The (010) surface of InGaAlP3 (Cm) (8.0 Å film) was studied in LAK, where its theoretical Eg^dir equals 2.148 eV.
Within PBE+D3(BJ), the indium gallium selenide In5GaSe6 (Cm) is found to have an average interlayer spacing of 8.259 Å.
A neutral Cd-on-Te antisite in Cd2SeTe (P-4m2) (32-atom cell, from the pure elements) was studied in LAK (remark: doubtful: it includes the strain energy of another functional's geometry), where its ΔEf equals 2.3 eV.
A neutral vacant Se site (Va_Se) (site 1 of 2) in Pb5Se4Te (C2/m) (30-atom supercell, elemental reference states) was studied in AM05, where its ΔEf equals 2.2 eV.
a cubic lanthanum oxyfluoride(110) slab (F-43m) (d_slab = 10.2 Å) was studied in HSE06@PBE, where its theoretical energy gap equals 5.1 eV.
Within PBE+D3(BJ), an ultrathin sheet of hafnium titanium selenide Hf2TiSe6 (R-3) (1 ML) is found to have a cleavage energy Ecl of 0.5 J/m².
Within PBE, the Ru-Co-Ni compound RuCo5Ni (Cm) is found to have a minimum interatomic distance of 2.480 Å.
Within r²SCAN, a TiSiC2(11-20) slab (P3m1) (d_slab = 9.7 Å) (remark: doubtful: it includes the strain energy of another functional's geometry) is found to have a surface formation energy of 2.0 J/m².
the cadmium zinc sulfide Cd2ZnS3 (Cmc2_1) was studied in LDA, where its theoretical widest DOS gap near the Fermi level EF equals 1.149 eV and its theoretical HOMO-LUMO gap equals 1.149 eV.
HfZr3C2N2 (Cmmm) was studied in PBE, where its average bond length from C to its 6 closest atoms equals 2.320 Å.
ZrSnGe2O8 (C222) was studied in PBEsol, where its mean electronic dielectric constant ε∞ equals 4.265 and its directionally averaged long-wavelength refractive index equals 2.065.
Within r²SCAN+rVV10, GeBi2Te4 (R-3m) is found to have a theoretical widest DOS gap near the Fermi level EF of 0.723 eV and a theoretical HOMO-LUMO gap of 0.723 eV. In experiments on it, the band gap is 0.18 eV.